Relaxed structures from a DFT study of Co on Al's site at the threading mixed (a+c) dislocation in AlN (P63mc)

They can include metastable forms and reference structures, such as a clean host or a free molecule. Learned potentials proposed many of the starting structures, and made any amorphous part.

The defect in the dipole's cell (Al335CoN336, charge -1, net moment 3 μB), relaxed in r2SCAN:
672
Lattice="18.421 -18.8895 1.8583 18.7425 18.8895 -2.6399 0 0 9.9566" pbc="T T T"
N 16.704 11.744 -1.474
N 22.89 11.657 -1.55
Al 27.502 7.221 -1.406
N 19.826 11.699 -1.43
N 15.294 14.506 -1.372
Al 25.941 9.848 -1.272
N 18.458 14.42 -1.256
N 21.548 14.377 -1.287
Al 24.441 7.206 -1.076
Al 13.498 9.949 -1.144
Al 26.084 4.576 -1.035
Al 15.112 7.207 -0.994
Al 22.875 9.871 -1.001
Al 24.458 12.518 -1.024
N 20.38 17.097 -0.984
N 17.296 17.152 -0.978
Al 18.261 7.216 -0.88
Al 21.371 7.202 -0.906
Al 16.653 9.924 -0.941
Al 19.785 9.896 -0.892
Al 15.135 12.662 -0.937
Al 16.838 4.516 -0.791
Al 19.963 4.518 -0.761
Al 23.045 4.518 -0.832
Al 18.295 12.603 -0.8
Al 21.401 12.57 -0.827
Al 34.48 0.994 -0.662
Al 31.387 1.293 -0.658
Al 24.858 1.85 -0.656
Al 27.907 2.031 -0.744
Al 18.688 1.819 -0.569
Al 21.777 1.818 -0.589
Al 16.942 15.337 -0.612
Al 20.057 15.284 -0.585
Al 29.577 -0.473 -0.494
Al 23.599 -0.878 -0.364
Al 26.672 -0.8 -0.366
N 31.929 4.758 -0.436
Al 18.89 18.011 -0.287
Al 25.465 -3.56 -0.089
Al 9.439 0.45 -0.069
Al 33.382 3.729 -0.148
N 30.383 -4.285 -0.01
N 7.096 4.415 -0.014
Al 28.655 -3.44 0.135
Al 6.547 0.775 0.052
Al 3.488 0.866 0.055
Al 27.196 -6.237 0.202
Al 13.181 -3.684 0.235
N 28.956 4.655 0.341
N 8.838 7.102 0.31
Al 5.427 3.537 0.385
N 10.376 4.271 0.486
N 27.44 7.254 0.472
N 10.409 9.92 0.469
Al 30.357 -6.119 0.558
N 8.713 -4.672 0.629
Al 8.619 3.433 0.604
N 25.896 9.882 0.613
Al 11.768 -6.378 0.703
Co 30.621 3.79 0.652
Al 7.196 6.209 0.704
N 11.967 7.118 0.662
N 7.169 -7.28 0.788
N 26.047 4.559 0.843
N 24.415 7.211 0.81
N 13.521 9.947 0.774
N 32.631 -1.586 0.908
Al 29.027 6.388 0.88
N 15.127 7.194 0.919
N 22.85 9.888 0.891
N 24.409 12.56 0.864
Al 10.258 -9.028 0.969
Al 10.269 -3.888 0.994
N 13.68 4.412 0.971
Al 10.364 6.126 1.05
N 18.27 7.209 1.023
N 21.366 7.2 0.989
Al 27.473 9.004 1.037
N 16.664 9.925 0.967
N 19.778 9.905 1.007
N 15.155 12.67 0.972
Al 32.226 -3.399 1.098
N 27.941 1.954 1.132
N 16.857 4.495 1.117
N 19.976 4.505 1.139
N 23.046 4.506 1.06
N 18.284 12.619 1.103
N 21.37 12.596 1.069
Al 8.742 -6.422 1.198
N 5.814 -4.578 1.162
N 34.514 1.029 1.243
N 31.466 1.343 1.241
N 24.877 1.819 1.242
Al 11.939 8.977 1.205
N 12.503 1.611 1.335
N 15.61 1.763 1.322
N 18.707 1.8 1.334
N 21.796 1.8 1.312
Al 25.989 6.343 1.311
N 20.011 15.317 1.316
N 16.905 15.355 1.293
N 29.547 -0.533 1.36
Al 27.634 3.747 1.388
Al 13.557 6.26 1.425
Al 24.41 8.983 1.372
Al 13.516 11.79 1.367
N 7.791 -1.972 1.497
N 20.531 -0.91 1.545
N 23.612 -0.903 1.535
N 26.67 -0.842 1.525
Al 12.164 3.439 1.548
Al 22.933 6.303 1.55
Al 15.076 9.026 1.465
Al 22.907 11.651 1.538
N 4.719 -1.838 1.6
N 11.324 -1.329 1.637
N 14.358 -0.995 1.64
N 17.445 -0.919 1.577
Al 34.25 -0.797 1.592
Al 16.716 6.316 1.604
Al 19.842 6.311 1.641
Al 18.221 9.014 1.585
Al 21.332 8.989 1.556
Al 16.689 11.728 1.595
Al 19.824 11.688 1.649
N 18.85 18.049 1.612
N 22.323 -14.388 1.706
N 19.208 -14.339 1.713
Al 7.376 -3.754 1.724
N 22.351 -3.62 1.748
Al 15.325 3.583 1.725
Al 24.624 3.629 1.653
N 33.362 3.783 1.735
Al 15.256 14.458 1.689
N 19.25 -3.615 1.763
N 25.484 -3.594 1.819
Al 31.289 -0.496 1.76
N 9.413 0.481 1.794
Al 18.455 3.613 1.785
Al 21.555 3.61 1.763
Al 18.433 14.393 1.817
Al 21.534 14.355 1.796
Al 18.831 -17.979 1.931
N 16.163 -14.269 1.853
N 20.932 -11.686 1.867
N 24.081 -11.735 1.933
N 22.551 -9.019 1.939
N 20.943 -6.317 1.883
N 24.07 -6.321 1.928
N 16.179 -3.634 1.868
N 6.557 0.815 1.942
Al 26.502 0.998 1.891
N 17.834 -11.643 1.955
N 19.431 -8.991 1.955
N 17.846 -6.307 1.962
Al 4.384 -3.647 1.975
N 28.674 -3.474 2.036
Al 14.131 0.834 2.016
N 3.51 0.894 1.954
Al 17.203 0.897 2
Al 20.291 0.905 1.987
Al 23.386 0.917 1.953
Al 29.661 1.611 1.972
Al 33.049 1.996 2.002
N 16.344 -8.974 2.119
N 25.697 -9.025 2.066
N 27.222 -6.258 2.112
N 13.155 -3.757 2.102
Al 17.274 17.121 2.094
Al 20.353 17.071 2.091
Al 20.727 -15.297 2.204
N 14.766 -11.589 2.215
N 14.78 -6.338 2.181
Al 19.026 -1.803 2.218
Al 22.112 -1.801 2.199
Al 25.207 -1.76 2.216
Al 28.309 -1.611 2.213
Al 11.172 0.521 2.182
Al 17.656 -15.258 2.275
Al 15.953 -1.825 2.288
Al 9.489 -1.497 2.335
Al 6.337 -1.022 2.276
Al 3.232 -0.926 2.327
N 5.451 3.572 2.293
Al 19.367 -12.582 2.438
Al 22.471 -12.617 2.421
N 13.265 -8.964 2.434
Al 20.823 -4.507 2.387
Al 23.945 -4.495 2.416
Al 12.903 -1.968 2.398
Al 20.983 -9.903 2.51
Al 19.408 -7.2 2.525
Al 22.511 -7.21 2.502
N 30.407 -6.133 2.48
Al 17.746 -4.507 2.457
N 8.632 3.435 2.494
N 30.315 3.575 2.522
Al 16.303 -12.537 2.608
N 11.718 -11.582 2.645
Al 17.897 -9.881 2.607
Al 24.107 -9.928 2.561
Al 25.653 -7.191 2.613
N 11.714 -6.338 2.582
Al 27.125 -4.405 2.568
Al 8.189 1.59 2.65
Al 2.022 1.801 2.649
N 7.224 6.226 2.614
Al 16.346 -7.203 2.687
Al 14.722 -4.552 2.653
Al 5.106 1.741 2.652
Al 31.864 4.565 2.711
Al 27.248 -9.942 2.759
N 10.202 -8.989 2.85
N 10.143 -3.657 2.764
N 28.951 6.357 2.762
Al 14.837 -9.854 2.86
Al 28.802 -7.113 2.874
N 27.422 8.981 2.922
Al 13.283 -12.491 2.998
Al 13.296 -7.208 3.003
N 32.167 -3.44 2.974
Al 7.097 4.375 3.048
N 10.419 6.126 2.972
N 8.686 -6.36 3.077
Al 11.704 -4.553 3.099
Al 30.421 -4.288 3.073
N 11.973 8.963 3.122
N 25.926 6.313 3.2
Al 11.786 -9.854 3.251
N 27.489 3.655 3.261
N 13.585 6.244 3.336
N 24.368 8.968 3.261
N 13.543 11.793 3.284
Al 10.262 -7.249 3.445
N 12.144 3.45 3.44
Al 29.05 4.609 3.436
N 22.887 6.281 3.445
Al 8.807 7.091 3.37
N 15.093 9.021 3.376
N 22.889 11.658 3.429
N 34.222 -0.765 3.485
N 24.541 3.589 3.546
N 16.71 6.301 3.51
N 19.815 6.295 3.541
N 18.218 9.013 3.489
N 21.311 8.984 3.452
Al 10.381 9.918 3.531
N 16.704 11.744 3.504
N 19.826 11.699 3.548
N 7.279 -3.666 3.591
N 31.29 -0.537 3.632
N 15.302 3.562 3.632
Al 10.422 4.299 3.572
Al 27.488 7.232 3.57
N 15.295 14.505 3.605
Al 8.832 -4.627 3.746
N 18.418 3.588 3.689
N 21.5 3.578 3.662
Al 11.949 7.13 3.722
Al 25.937 9.852 3.707
N 18.458 14.42 3.723
N 21.548 14.377 3.691
N 18.855 -17.949 3.833
N 26.426 0.941 3.796
N 29.538 1.323 3.847
Al 13.498 9.949 3.835
Al 7.218 -7.261 3.885
N 4.319 -3.602 3.867
N 14.104 0.799 3.912
N 17.166 0.864 3.899
N 20.244 0.871 3.888
N 23.328 0.876 3.855
N 33.032 2.045 3.887
Al 26.059 4.577 3.946
Al 24.435 7.208 3.901
Al 32.629 -1.65 3.971
Al 13.657 4.455 4.032
Al 15.112 7.207 3.985
Al 16.653 9.924 4.038
Al 22.874 9.872 3.977
Al 24.457 12.52 3.955
Al 15.135 12.662 4.042
N 20.38 17.097 3.994
N 17.297 17.153 3.999
N 20.745 -15.269 4.107
N 18.984 -1.837 4.118
N 22.071 -1.835 4.1
N 25.168 -1.805 4.118
N 28.255 -1.693 4.113
N 11.154 0.553 4.057
Al 23.035 4.519 4.147
Al 18.26 7.216 4.098
Al 21.368 7.202 4.072
Al 19.785 9.897 4.086
N 17.66 -15.225 4.172
N 15.911 -1.863 4.185
N 9.429 -1.385 4.238
N 6.281 -0.967 4.179
N 3.181 -0.881 4.228
Al 27.886 2.022 4.226
Al 16.837 4.516 4.188
Al 19.96 4.518 4.218
Al 18.295 12.603 4.179
Al 21.401 12.57 4.151
N 19.369 -12.56 4.335
N 22.485 -12.594 4.324
Al 5.828 -4.6 4.259
N 20.792 -4.529 4.287
N 23.926 -4.52 4.323
N 12.883 -2.022 4.277
Al 34.486 0.984 4.32
Al 31.413 1.235 4.308
Al 24.853 1.847 4.317
N 20.979 -9.894 4.41
N 19.384 -7.208 4.422
N 22.503 -7.218 4.407
N 17.704 -4.534 4.352
Al 12.504 1.675 4.405
Al 15.594 1.792 4.396
Al 18.687 1.819 4.41
Al 21.775 1.818 4.388
Al 16.943 15.337 4.367
Al 20.057 15.285 4.394
N 16.292 -12.511 4.497
N 17.878 -9.871 4.5
N 24.118 -9.923 4.469
N 25.662 -7.206 4.526
N 14.661 -4.586 4.538
N 27.118 -4.445 4.485
Al 29.576 -0.489 4.469
N 8.139 1.653 4.541
N 1.982 1.843 4.548
Al 17.366 -17.038 4.555
N 16.303 -7.216 4.577
Al 7.738 -2.045 4.596
Al 20.513 -0.891 4.622
Al 23.596 -0.88 4.614
Al 26.667 -0.804 4.611
N 5.067 1.788 4.551
N 31.843 4.673 4.601
N 27.276 -9.954 4.676
N 14.795 -9.864 4.748
Al 4.687 -1.87 4.677
Al 11.292 -1.213 4.732
Al 14.344 -0.954 4.716
Al 17.43 -0.896 4.654
Al 18.891 18.011 4.692
Al 19.234 -14.372 4.795
Al 22.339 -14.417 4.78
N 28.833 -7.136 4.793
Al 19.238 -3.598 4.841
Al 22.334 -3.6 4.822
Al 33.391 3.712 4.822
Al 16.185 -14.311 4.942
N 13.226 -12.514 4.883
Al 20.942 -11.7 4.945
N 13.24 -7.234 4.887
Al 25.463 -3.562 4.889
Al 9.439 0.45 4.909
Al 17.858 -11.663 5.04
Al 24.073 -11.747 5.001
Al 19.439 -8.992 5.036
Al 22.545 -9.016 5.013
Al 17.85 -6.298 5.045
Al 20.936 -6.305 4.96
Al 24.053 -6.304 5.001
N 11.62 -4.633 4.968
N 30.381 -4.286 4.966
Al 16.178 -3.61 4.953
Al 6.547 0.775 5.031
Al 3.488 0.866 5.034
N 7.095 4.415 4.964
N 11.737 -9.875 5.133
Al 25.677 -9.023 5.133
Al 28.65 -3.447 5.109
Al 16.364 -8.985 5.208
Al 27.194 -6.239 5.18
Al 13.181 -3.684 5.213
Al 14.802 -11.646 5.306
N 10.203 -7.278 5.325
Al 14.801 -6.324 5.275
N 28.951 4.655 5.291
N 8.837 7.102 5.288
Al 5.427 3.537 5.363
N 27.435 7.254 5.45
N 10.409 9.92 5.448
Al 13.308 -8.99 5.529
Al 30.357 -6.119 5.535
N 10.376 4.271 5.464
N 8.713 -4.67 5.607
Al 8.619 3.433 5.582
Al 30.524 3.867 5.638
N 11.967 7.118 5.64
N 25.896 9.882 5.592
Al 11.776 -11.63 5.743
Al 11.767 -6.377 5.682
Al 7.195 6.209 5.682
N 7.168 -7.277 5.766
N 26.049 4.56 5.826
N 24.413 7.211 5.788
N 13.521 9.948 5.752
N 24.409 12.56 5.842
Al 10.255 -9.024 5.948
N 32.637 -1.59 5.88
N 13.68 4.412 5.95
Al 29.016 6.398 5.861
N 15.127 7.194 5.898
N 16.663 9.926 5.945
N 22.849 9.888 5.869
Al 10.269 -3.885 5.974
N 23.045 4.507 6.039
Al 10.364 6.126 6.028
N 18.269 7.209 6.002
N 21.365 7.201 5.968
Al 27.472 9.005 6.018
N 19.778 9.905 5.986
N 21.37 12.596 6.048
N 15.154 12.673 5.951
N 5.814 -4.577 6.141
Al 32.228 -3.403 6.077
N 27.935 1.956 6.105
N 16.857 4.495 6.096
N 19.976 4.505 6.118
N 18.283 12.62 6.081
Al 8.741 -6.42 6.177
N 34.505 1.029 6.224
N 31.446 1.359 6.197
N 24.875 1.821 6.217
Al 11.939 8.977 6.183
N 29.557 -0.535 6.337
N 12.503 1.611 6.313
N 15.61 1.762 6.3
N 18.707 1.8 6.312
N 21.795 1.8 6.29
Al 25.985 6.345 6.294
Al 13.516 11.79 6.345
N 20.011 15.317 6.295
N 16.905 15.357 6.271
Al 27.629 3.749 6.383
Al 13.557 6.26 6.404
Al 15.076 9.026 6.444
Al 24.409 8.983 6.351
N 17.328 -16.996 6.453
N 7.79 -1.971 6.475
N 20.531 -0.909 6.523
N 23.613 -0.902 6.513
N 26.674 -0.837 6.505
Al 12.164 3.439 6.526
Al 22.931 6.304 6.53
Al 21.332 8.989 6.534
Al 22.907 11.651 6.517
N 4.719 -1.838 6.578
N 11.323 -1.33 6.615
N 14.357 -0.996 6.619
N 17.445 -0.92 6.555
Al 34.254 -0.798 6.574
Al 24.621 3.63 6.632
Al 16.716 6.316 6.582
Al 19.841 6.311 6.62
Al 18.22 9.014 6.564
Al 16.689 11.73 6.573
Al 19.824 11.688 6.627
N 18.851 18.049 6.59
N 22.322 -14.388 6.684
N 19.205 -14.339 6.691
Al 7.376 -3.753 6.703
N 19.25 -3.616 6.741
N 22.351 -3.62 6.726
Al 31.316 -0.508 6.739
Al 15.325 3.583 6.704
Al 21.555 3.61 6.742
N 33.39 3.786 6.692
Al 15.254 14.464 6.668
N 16.148 -14.268 6.827
N 20.932 -11.686 6.845
N 16.179 -3.635 6.846
N 25.486 -3.592 6.797
N 9.413 0.482 6.772
Al 18.455 3.613 6.763
Al 18.433 14.394 6.796
Al 21.534 14.355 6.774
Al 18.832 -17.979 6.911
N 24.081 -11.735 6.911
N 17.832 -11.645 6.932
N 19.431 -8.991 6.933
N 22.551 -9.019 6.917
N 17.845 -6.309 6.94
N 20.943 -6.317 6.861
N 24.07 -6.32 6.907
N 6.557 0.815 6.921
N 3.509 0.894 6.932
Al 23.385 0.918 6.932
Al 26.489 1 6.877
Al 29.594 1.404 6.893
N 25.698 -9.024 7.045
Al 4.383 -3.647 6.953
N 28.674 -3.472 7.009
Al 14.131 0.833 6.995
Al 17.203 0.897 6.978
Al 20.291 0.905 6.965
Al 33.037 2.007 6.986
N 16.341 -8.979 7.097
N 27.222 -6.257 7.09
N 13.155 -3.758 7.08
Al 17.274 17.122 7.075
Al 20.353 17.071 7.07
Al 17.651 -15.256 7.249
Al 20.725 -15.297 7.181
N 14.763 -11.607 7.189
N 14.78 -6.341 7.159
Al 19.026 -1.803 7.197
Al 22.113 -1.8 7.177
Al 25.208 -1.759 7.194
Al 28.307 -1.619 7.198
Al 11.172 0.521 7.16
Al 15.953 -1.825 7.267
Al 9.488 -1.495 7.313
Al 6.337 -1.021 7.254
Al 3.232 -0.926 7.306
N 5.451 3.572 7.271
Al 19.368 -12.582 7.416
Al 22.471 -12.617 7.399
N 13.264 -8.972 7.413
Al 17.746 -4.508 7.436
Al 20.823 -4.507 7.365
Al 23.946 -4.494 7.394
Al 12.903 -1.969 7.376
N 30.414 3.688 7.412
Al 20.983 -9.903 7.488
Al 24.107 -9.928 7.539
Al 19.408 -7.201 7.504
Al 22.512 -7.21 7.481
N 30.407 -6.132 7.458
Al 27.126 -4.404 7.547
N 8.632 3.435 7.472
Al 16.308 -12.539 7.59
N 11.712 -11.592 7.618
Al 17.898 -9.882 7.585
Al 25.654 -7.19 7.591
N 11.715 -6.341 7.56
Al 14.722 -4.553 7.632
Al 8.189 1.591 7.628
Al 5.105 1.741 7.63
Al 2.022 1.801 7.627
N 7.225 6.226 7.592
Al 27.248 -9.942 7.738
Al 16.346 -7.206 7.665
N 10.144 -3.66 7.744
Al 31.959 4.615 7.704
N 28.967 6.344 7.74
Al 14.836 -9.861 7.838
N 10.203 -8.994 7.829
Al 28.802 -7.113 7.853
N 27.426 8.975 7.901
Al 13.283 -12.49 7.958
Al 13.296 -7.212 7.981
N 32.164 -3.434 7.952
Al 7.097 4.375 8.026
N 10.419 6.126 7.951
N 8.687 -6.362 8.056
Al 11.705 -4.555 8.078
Al 30.424 -4.288 8.055
N 11.974 8.963 8.101
Al 11.786 -9.86 8.231
N 27.535 3.667 8.243
N 25.933 6.312 8.178
N 24.37 8.967 8.239
N 13.585 6.244 8.314
Al 8.807 7.091 8.348
N 13.543 11.793 8.263
Al 10.262 -7.251 8.423
N 12.144 3.45 8.418
N 22.89 6.281 8.424
N 15.093 9.021 8.355
N 21.312 8.983 8.43
N 34.224 -0.762 8.466
N 24.557 3.591 8.522
Al 29.13 4.589 8.45
N 16.711 6.301 8.488
N 19.816 6.295 8.52
N 18.219 9.013 8.467
Al 10.381 9.918 8.509
N 7.279 -3.667 8.569
N 31.298 -0.508 8.607
N 15.303 3.562 8.61
N 21.506 3.579 8.641
Al 10.423 4.299 8.55
Al 8.832 -4.628 8.724
N 18.42 3.588 8.667
Al 11.949 7.13 8.7
N 18.853 -17.95 8.812
N 4.319 -3.602 8.846
N 23.332 0.879 8.833
N 26.433 0.951 8.778
N 29.527 1.317 8.77
Al 7.217 -7.261 8.864
N 14.104 0.799 8.89
N 17.167 0.864 8.877
N 20.245 0.872 8.866
N 33.028 2.059 8.865
Al 32.627 -1.629 8.963
N 11.155 0.553 9.035
Al 13.658 4.455 9.011
N 20.747 -15.27 9.084
N 17.668 -15.225 9.145
N 18.984 -1.836 9.096
N 22.073 -1.834 9.078
N 25.171 -1.801 9.095
N 28.26 -1.688 9.089
Al 5.828 -4.6 9.237
N 15.912 -1.863 9.163
N 9.429 -1.385 9.216
N 6.281 -0.967 9.157
N 3.181 -0.882 9.206
N 19.372 -12.559 9.313
N 22.486 -12.593 9.303
N 17.705 -4.533 9.33
N 20.793 -4.528 9.265
N 23.928 -4.518 9.302
N 12.883 -2.023 9.256
N 20.98 -9.893 9.388
N 24.119 -9.923 9.447
N 19.385 -7.206 9.4
N 22.504 -7.217 9.385
Al 12.504 1.675 9.384
Al 15.595 1.792 9.374
Al 17.364 -17.036 9.533
N 16.3 -12.508 9.477
N 17.881 -9.869 9.478
N 25.663 -7.205 9.505
N 14.661 -4.585 9.516
N 27.122 -4.441 9.464
N 8.139 1.653 9.519
N 1.983 1.843 9.526
N 5.067 1.788 9.53
N 16.306 -7.213 9.554
Al 7.738 -2.046 9.574
Al 17.43 -0.895 9.632
Al 20.514 -0.89 9.6
N 27.276 -9.954 9.655
N 14.803 -9.855 9.722
Al 4.687 -1.871 9.655
Al 11.292 -1.213 9.71
Al 14.344 -0.954 9.694
Al 19.238 -14.372 9.773
Al 22.34 -14.417 9.758
N 13.247 -12.484 9.823
N 28.833 -7.136 9.771
Al 19.239 -3.597 9.819
Al 22.335 -3.599 9.8
Al 16.203 -14.311 9.925
Al 20.944 -11.699 9.923
N 13.241 -7.234 9.865
Al 20.937 -6.304 9.939
N 11.621 -4.634 9.947
Al 16.179 -3.609 9.931
Al 17.864 -11.66 10.02
Al 24.074 -11.746 9.98
Al 19.441 -8.99 10.015
Al 22.546 -9.016 9.991
Al 17.852 -6.296 10.023
Al 24.054 -6.303 9.979
N 11.74 -9.878 10.111
Al 25.678 -9.022 10.112
Al 16.369 -8.979 10.186
Al 14.812 -11.632 10.286
N 10.204 -7.28 10.303
Al 14.802 -6.323 10.253
Al 13.31 -8.989 10.507
Al 11.792 -11.637 10.724
N 17.329 -16.995 11.429
